half-Heusler TiPtGe (space group F-43m), +2% uniaxial strain along [001] by r2SCAN (remark: without LO-TO splitting) => top zone-centre optical mode 249 cm-1